According to r2SCAN+rVV10, the tetragonal BaNb₄O₆(001)/tetragonal Pb₂ZrTiO₆(110) [perovskite (100)] interface has a minimum distance across the interface d_min of 1.95 Å and a potential step due to the interface dipole of -2.24 eV.
At the r2SCAN+rVV10 level, the orthorhombic Co₂Si(001)/trigonal GeO₂(10-10) interface shows a minimum distance across the interface d_min of 1.69 Å and a potential step due to the interface dipole of -0.38 eV.
According to r2SCAN+rVV10, the bcc Ta(110)/TiO₂(100) [P4₂/mnm] interface has a minimum distance across the interface d_min of 1.95 Å and a potential step due to the interface dipole of -0.53 eV.
According to r2SCAN+rVV10, F-43m AlSb(100) on I-42d ZnSnSb2(100), fit 3 has a closest atomic contact across the interface of 2.65 Å.
At the r2SCAN+rVV10 level, the cubic ZrRu(110)/cubic CsHgF₃(110) interface shows a minimum distance across the interface d_min of 2.04 Å and a potential step due to the interface dipole of -0.83 eV.
At the r2SCAN+rVV10 level, the hexagonal Tc(10-10)/α-CdP₂(100) interface shows a minimum distance across the interface d_min of 2.33 Å and a potential step due to the interface dipole of 0.81 eV.
According to r2SCAN+rVV10, Fd-3m C(111) on Fm-3m GeTe(100) has a minimum distance across the interface d_min of 2.08 Å.
According to r2SCAN+rVV10, the orthorhombic CoGe₂(110)/β-Zr₂N₂S(0001) interface has a minimum distance across the interface d_min of 1.95 Å and a potential step due to the interface dipole of 0.35 eV.
According to r2SCAN+rVV10, the monoclinic Ir₄Si₅(001)/tetragonal MgF₂(100) interface has a minimum distance across the interface d_min of 1.73 Å and a potential step due to the interface dipole of 0.44 eV.
At the r2SCAN+rVV10 level, Fm-3m Co2FeSi(111) on P63/mmc BN(0001) shows a minimum distance across the interface d_min of 3.41 Å and a potential step due to the interface dipole of 0.54 eV.
At the r2SCAN+rVV10 level, the fcc Co(100)/rhombohedral Sr₃P₂O₈(01-15) interface shows a minimum distance across the interface d_min of 2.09 Å and a potential step due to the interface dipole of 1.24 eV.
According to r2SCAN+rVV10, the rhombohedral HgIn(11-20)/orthorhombic Si₂CN₄(100) interface has a minimum distance across the interface d_min of 2.18 Å and a potential step due to the interface dipole of -1.26 eV.